gas-phase reaction AlH(CH3)F → AlF + CH4; rev-vdW-DF2//PBE0-D3(BJ) (remark: not checked against measurements); reaction enthalpy at 298 K: 40.6 kJ mol⁻¹
low-density amorphous InGaZnO$_{4}$ (4.75 g/cm³), hydroxyl's O at an O vacancy holding two H (charge +2); HSE06 ΔSCF on r²SCAN geometries (remark: a learned potential made the glass; some sites include a lasting rearrangement of the glass); 1σ scatter in ΔE$_{B}$(O 1s) over 8 sites: 0.28 eV
Si(100)-(2×1), with one OH and one H on each dimer, and every OH on the same side of the row, C atom (in C12H33HfN4; bonded to 3 H and C; C-C 1.51 Å) of reacted Hf(NEtMe)4 (turned into C12H33HfN4 (with H from the slab, on O)), coverage 0.42 per nm²; r²SCAN on r²SCAN+rVV10 geometries (remark: other products may be lower); ground-state Bader charge of C: -0.03 e; atoms-in-molecules (AIM) charge on C with the core vacancy present and its charge counted: -1.13 e; ΔN$_{Bader}$ of the adsorbate (core-hole state minus ground state, overestimates charge transfer): 0.08
*SiCl$_{3}$CH$_{3}$ → *CH$_{3}$ + *SiCl$_{3}$ on the Si-terminated (10$\bar{1}$2) facet of TaSi$_{2}$; rev-vdW-DF2; length of the breaking C-Si bond in the transition state: 2.34 Å; modulus of the imaginary harmonic frequency of the transition structure on a rigid slab: 451 cm⁻¹; net Bader charge of the adsorbate at the transition state: -0.44 e; ZPE(TS) − ZPE(reactant state): -0.06 eV
loss of one H atom from adsorbed CHNH to the Mo(110) surface, leaving CNH* and H*; rev-vdW-DF2 (remark: this method missed its lab check); E$_{a}$ from the adsorbed reactant: 1.13 eV
gaseous TiF4(NHMe2), name: (dimethylamine)tetrafluorotitanium; r²SCAN-D4//ωB97X-D3(BJ) (remark: not checked against measurements); vertical IP: 10.61 eV; adiabatic ionisation energy (cation relaxes to weakly associated fragments): 8.57 eV; vertical electron affinity: 0.29 eV; adiabatic electron affinity E$_{ea}$: 0.61 eV; vertical detachment energy (VDE) of the anion: 1.32 eV
a-InGaO (In:Ga = 3:1), In atom (bonded to 5 O; to 6 O without the defect; 2.22 Å from the defect) at an O vacancy (charge +2; the missing O was bonded to 4 In; nearest metals In at 2.0 Å, In at 2.2 Å, In at 2.3 Å, In at 3.0 Å and Ga at 3.2 Å); HSE06 on r²SCAN geometries (remark: such values missed their lab check, which had only other elements; a learned potential made the glass); ¹¹⁵In nuclear quadrupole coupling constant (C_Q): -146 MHz
loss of one H atom from adsorbed CH$_{3}$CHNCH$_{3}$ to the Cu(111) surface, leaving CH$_{3}$CNCH$_{3}$* and H*; rev-vdW-DF2; length of the breaking C-H bond in the transition state: 1.59 Å; modulus of the imaginary harmonic frequency of the transition structure on a rigid slab: 965 cm⁻¹; net Bader charge of the adsorbate at the transition state: -0.28 e; ZPE(TS) − ZPE(reactant state): -0.18 eV
Zn at the symmetric (11$\bar{2}$3)[1$\bar{1}$00] tilt GB in Ru (hcp), 1.21 solute atoms per nm²; r²SCAN (remark: this method missed its lab check); segregation energy at the most favorable segregation site, referenced to the lowest-energy bulk Ru site (negative means segregation is favorable): -0.92 eV
glassy Al$_{3}$O$_{3}$N, reaction Al-O + H2O → Al-OH + H-O of one molecule with one Al-O bond, at one 1.79 Å bond picked as typical, with the attacked Al bonded to 2 O and 2 N, and the leaving O to 3 Al at angles of 89° and 131° to the bond; r²SCAN on r²SCAN+rVV10 geometries (remark: the same calculation in r2SCAN+rVV10 missed its lab check on reaction energies; a learned potential made the glass; other bonds change too; the search is unsure in glasses with a metal; the attacked bond doesn't fully break); reaction energy relative to the gas-phase molecule and the pristine glass (negative = exothermic): 1.08 eV
zinc-blende GaAs in F$\bar{4}$3m, H interstitial, charge +1, no free-carrier scattering; PBEsol (partly with r²SCAN force constants) + T-matrix and Boltzmann transport (remark: the same calculation in r2SCAN missed its lab check on dopants that give free carriers; the defect's scattering is probably a little low; from a small supercell, whose images affect the defect strongly; rough, as an atom is too loosely held to be harmonic); defect concentration at which κ$_{latt}$(300 K) is 10% below its defect-free value: 6.4e+18 per cm³; defect concentration at which κ$_{latt}$(300 K) is 50% below its defect-free value: 1.6e+20 per cm³
methylated amorphous SiO2 (a model of SiOCH), with 2.8 Si-CH3 and 1.4 OH per nm², reaction Mo(PhEt)2 → Mo(PhEt)* + PhEt (Mo(PhEt)2 = bis(ethylbenzene)molybdenum), 1.45 nm² cell, gas at 10 Pa; transition-state theory on rev-vdW-DF2//r²SCAN+rVV10 (remark: this method missed its lab check on sticking probabilities; a higher saddle may lie on the way; a lower path may exist; an approximate top, which may be no true saddle; one patch of a glass that a learned potential made; the saddle covers only part of the step; the saddle may be that of another motion; the slab may have a lower form; with estimated vibrations); log10(net TOF / s⁻¹) at 150 °C, without competing reactions: -25.1; log10(net TOF / s⁻¹) at 250 °C, without competing reactions: -20.0; log10(net TOF / s⁻¹) at 350 °C, without competing reactions: -16.6; log10(net TOF / s⁻¹) at 450 °C, without competing reactions: -14.2
excess Ru atom in non-crystalline TiO$_{2}$, charge +3, Fermi level at mid-gap, mean over cells' lowest sites; DD-PBE0 on r²SCAN geometries (remark: not checked against measurements; a learned potential made the glass); E$_{sol}$ (ref. free Ru atom): -6.43 eV
a-InZnO (In:Zn = 1:2), O atom (bonded to 2 In and 2 Zn; 2.86 Å from the defect) at an O vacancy (charge +2; the missing O was bonded to 3 In and 1 Zn; nearest metals In at 2.3 Å, Zn at 2.5 Å, In at 2.7 Å, In at 3.2 Å and In at 3.3 Å); r²SCAN (remark: not checked against measurements; a learned potential made the glass; without the cell's charged background, about 0.2 eV higher per unit of positive charge; with the core hole its sign may differ); ΔE$_{B}$(O 1s, initial state) with respect to the pristine-film O average: 0.42 eV; initial-state O 1s core-level binding energy shift relative to the same atom in the defect-free structure: 0.30 eV
a-GaZnO (Ga:Zn = 1:1), Ga atom (with a share of the trapped electrons; neighbours O at 1.94, 2.01 and 2.02 Å; nearest metal Zn at 2.72 Å; 1.62 Å from the defect) at an O vacancy (charge 0; the missing O was bonded to 1 Ga and 3 Zn; nearest metals Ga at 1.6 Å, Zn at 1.8 Å, Zn at 2.5 Å, Zn at 2.7 Å and Ga at 3.6 Å); HSE06 ΔSCF on r²SCAN geometries (remark: not checked against measurements; a learned potential made the glass); Ga 2p core-level binding energy shift relative to the Ga average in the defect-free film: -0.70 eV
gas-phase NH3 activation by RhCl(PF3)2 through oxidative addition to yield RhH(NH2)Cl(PF3)2; ωB97M-V//ωB97X-D3(BJ) (remark: this method missed its lab check on activation energies); enthalpy of activation at 298 K (singlet pathway, from separated reactants): 52.5 kJ mol⁻¹
aqueous-phase ligand exchange [Co(H$_{2}$O)$_{6}$]²⁺ + C$_{3}$H$_{5}$O$_{3}$⁻ → [Co(C$_{3}$H$_{5}$O$_{3}$)(H$_{2}$O)$_{5}$]⁺ + H$_{2}$O, ligand, in any protonation state: L-lactate; ωB97M-V/SMD//B3LYP-D4 with 12 explicit outer waters (remark: this method missed its lab check; the method's mean absolute error on like measurements is 1.8 log units); log₁₀ K$_{bind}$ (25 °C): 4.2; standard molar Gibbs energy of reaction at 25 °C: -24.1 kJ mol⁻¹
the gas-phase dissociative ionization e⁻ + TeBr(NH2) → Te(NH2) + Br⁺ + 2 e⁻; B2GP-PLYP-D3(BJ)//ωB97X-D3(BJ) (remark: not checked against measurements); thermochemical threshold at 0 K: 13.92 eV
the aqueous reaction CH3COOH + SiF3(NHSiH3) → SiF3(OC(O)(CH3)) + SiH3(NH2), undissociated molecules at 1 mol/L in pure water, no explicit solvent; LC-ωPBE-D3(BJ)/SMD//B3LYP-D4 (remark: checked against only a few measurements); free-energy change ΔG from reactants to products at 25 °C: 15.4 kJ mol⁻¹
MnP-type PtSi(010) with one C adatom per surface cell, 134 Å² surface cell; LAK + Boltzmann transport (remark: the same calculation in r2SCAN missed its lab check on pure metals); 1 − p, with p the Fuchs specularity parameter (0 for specular reflection): 0.749; thickness-normalized surface resistivity contribution, Δρ·t per surface, thick film, current-direction average: 21.47 μΩ cm nm; surface-scattering contribution to the resistivity–thickness product per surface, thick-film limit, current along [100]: 22.91 μΩ cm nm; surface-scattering contribution to the resistivity–thickness product per surface, thick-film limit, current along [001]: 20.04 μΩ cm nm; σ$_{diff}$ per defect: 57.5 Å²; defect-induced increase in the resistivity-thickness product, scaled to a defect density of 1 nm⁻²: 16.48 μΩ cm nm
W (110), bare, Mo(CO)6 adsorbed on a full inhibitor layer of aniline (bound by aniline → C6H6N* + ½ H2; 2.0 per nm²), less one molecule per cell,, 1.48 nm² cell; r²SCAN+rVV10 (remark: the adsorbed molecule has taken so much charge that it has all but reacted); d$_{min}$(C_molecule–W_surface): 2.12 Å; vertical position of the precursor's Mo atom relative to the topmost non-hydrogen atom of the unperturbed layer, positive above: 0.2 Å; total Bader charge of the adsorbed molecule: -3.68 e
the gas-phase dissociative electron attachment e⁻ + IrClBr2 → IrBr2⁻ + Cl; ωB97M-V//ωB97X-D3(BJ) (remark: not checked against measurements); thermochemical threshold at 0 K: -0.76 eV
amorphous phase of In-Ga-Zn-O with 1:1:2 cation stoichiometry, O atom (bonded to 2 In and 1 Zn; 2.68 Å from the defect) at interstitial H (charge +1; as a hydroxyl; nearest metals Zn at 2.2 Å, Zn at 2.5 Å, Zn at 2.5 Å, In at 2.7 Å and Zn at 3.1 Å); r²SCAN (remark: not checked against measurements; a learned potential made the glass; without the cell's charged background, about 0.2 eV higher per unit of positive charge; with the core hole its sign may differ); ΔE$_{B}$(O 1s, initial state) with respect to the pristine-film O average: -0.52 eV; initial-state O 1s core-level binding energy shift relative to the same atom in the defect-free structure: 0.10 eV
wurtzite GaN in P63mc, Mn on Ga's site, net spin 3 μB at charge +1 and 4 μB at charge 0; DD-r²SCAN (remark: such values missed their lab check); relaxation energy in charge state +1, from the equilibrium geometry of charge state 0: 0.57 eV; electron–phonon coupling strength (Huang–Rhys factor) in charge state +1, from the geometry of charge state 0: 10; effective vibrational quantum ħΩ at charge +1 along the generalized coordinate Q between charge states +1 and 0: 49 meV; relaxation energy in charge state 0, from the equilibrium geometry of charge state +1: 0.71 eV; electron–phonon coupling strength (Huang–Rhys factor) in charge state 0, from the geometry of charge state +1: 13; effective vibrational quantum ħΩ at charge 0 along the generalized coordinate Q between charge states +1 and 0: 51 meV